Computed values

MnAlSi [P4/nmm]; MACE-MPA-0 (machine-learned potential); elastic stiffness constant C44 49.33 GPa; νH 0.303; polycrystalline longitudinal elastic wave velocity vl 6.620 km/s; transverse sound velocity vt of the polycrystalline aggregate 3.521 km/s; ΘD (elastic) 485.9 K
(311)-oriented VPt3 surface [Pm-3m], d_slab = 7.0 Å; DFT-PBEsol; work function φ 5.12 eV
CsHgTlCl6 [P312], (11-20) surface, 3.4 Å film; DFT-r2SCAN; average nearest-neighbor distance 2.524 Å; film thickness (nucleus to nucleus) 3.639 Å; shortest interatomic distance 2.314 Å
La2FeNiGe4 [Amm2], neutral nickel-on-iron antisite defect, 32-site supercell, all Δμ = 0 relative to the elemental phases; MACE-MPA-0 (machine-learned potential); E_f -0.96 eV
WFe4Zn [F-43m], neutral Zn vacancy, 24-atom cell, from the pure elements; DFT-PBEsol; E_f 2.39 eV
Mg4Pt5Al [P4/mmm]; r²SCAN+SOC (remark: doubtful: it includes the strain energy of another functional's geometry); formation energy -0.92 eV/atom
CsSnGaF6 [P1]; DFT (LDA); calculated width of the largest electronic gap close to EF 4.150 eV; calculated ε(lowest unoccupied) − ε(highest occupied) 4.150 eV
Ag3TeSe3Br [R3m], Sb substituting for Se, 1 in 12; LAK; net μ_spin per cell 1 μ_B; maximum site-projected spin moment 0.284 μ_B
(100)-oriented Ag4Cu surface [Cmcm], d_slab = 5.9 Å; DFT (LDA); DOS within ~0.2 eV of EF 0.314 states/eV per atom
Zr2IClBr4 [Amm2]; DFT (LDA) (remark: doubtful: it includes the strain energy of another functional's geometry); formation energy -1.70 eV/atom
MgTi2O4 [I41/amd], copper incorporated on the magnesium sublattice, substitution level 1/4; DFT-r2SCAN (remark: doubtful: the cells may differ in a second way, such as a distortion that only some of them made, so their differences needn't come from the stated change); DOS within ~0.4 eV of EF 0.419 states/eV per atom
ordered Sn0.5Ge0.5S0.75Se1.25 [Pm], 2D slab, layer count 1; HSE06+BSE; binding energy E_bind of the lowest momentum-direct exciton 0.566 eV
Ti5MoCu2 [I4/mmm], neutral titanium vacancy defect (next to 2 Cu, 4 Mo and 8 Ti), 32-site supercell, all Δμ = 0 relative to the elemental phases; BEEF-vdW (remark: doubtful: it includes the strain energy of another functional's geometry); E_f 1.33 eV
(100)-oriented Sc5Co surface [C2/m], d_slab = 15.2 Å; DFT-PBEsol; DOS within ~0.2 eV of EF 1.420 states/eV per atom
SrMgAl3 [I-4m2], neutral strontium vacancy defect, 45-site supercell, all Δμ = 0 relative to the elemental phases; DFT-HSE06 (remark: doubtful: it includes the strain energy of another functional's geometry); E_f 3.09 eV
TiNiCu2 [P21/m], (010) surface, 5.6 Å film; DFT-PBEsol; E_surf 2.08 J/m²
La4Pd2Sn5 [C2/m]; r²SCAN+SOC (remark: doubtful: it includes the strain energy of another functional's geometry); formation energy -0.93 eV/atom
CaYPt4In2 [P-6m2], neutral interstitial calcium, 32-site supercell, all Δμ = 0 relative to the elemental phases; DFT-PBEsol; E_f 0.45 eV
MgCd2HgTe4 [Pm], S substituting for Te (next to 1 Cd, 2 Hg and 1 Mg), 1 in 16; DFT-r2SCAN; substitutional energy -0.27 eV
SrCu2O3 [Cmmm], tantalum incorporated on the strontium sublattice, substitution level 1/6; DFT-r2SCAN; lattice parameter a 3.954 Å; b lattice parameter 11.39 Å; cell parameter along the c axis 3.383 Å; average nearest-neighbor distance at the 8-coordinate dopant site 2.182 Å; change in cell volume per atom -3.773 %
ordered Mg0.5Zn1.5SnO4 [C2/m], sulfur incorporated on the oxygen sublattice (next to 1 Mg, 2 Sn and 1 Zn), substitution level 1/16; PBEsol+D3 (remark: doubtful: it includes the strain energy of another functional's geometry); substitutional energy 3.02 eV
Cs3H2F [Immm]; BLYP; formation energy -1.25 eV/atom
Ti4ZnN3 [P63/mmc], carbon incorporated on the nitrogen sublattice (site 2 of 2), 16.7% C doping; AM05; DOS within ~0.4 eV of EF 0.506 states/eV per atom
Ca4AlSn3 [C2/c], sodium incorporated on the calcium sublattice, substitution level 1/16; DFT-HSE06 (remark: doubtful); substitutional energy 0.92 eV
SrAu2ZnSn [I-4m2], neutral zinc vacancy defect, 25-site supercell, all Δμ = 0 relative to the elemental phases; DFT-PBEsol; E_f 0.72 eV
(10-10)-oriented Ti2Co3Ga surface [P-3m1], d_slab = 7.1 Å; DFT-PBEsol; work function φ 4.15 eV
CaO3, slab model of the (010) surface, ~9 Å thick, outermost O replaced by Se; HSE12s; ionisation energy 6.64 eV
(10-11)-oriented RuNi2Cu2 surface [R-3m], d_slab = 8.8 Å; r²SCAN+SOC; DOS within ~0.2 eV of EF 1.101 states/eV per atom
ScNi2P2 [P-3m1]; r²SCAN+SOC; DOS within ~0.4 eV of EF 0.691 states/eV per atom
VNi5In [P4/mmm], zinc incorporated on the nickel sublattice (10-fold site), substitution level 1/20; AM05; DOS within ~0.4 eV of EF 0.778 states/eV per atom
Sc4CuTe [P21/m]; PET-OMAD-S (machine-learned potential); formation energy -0.48 eV/atom
Mg2Zn3S4Se [Cm]; MACE-MPA-0 (machine-learned potential); lowest ω_opt(Γ) (< 0 if imaginary) 58.53 cm^-1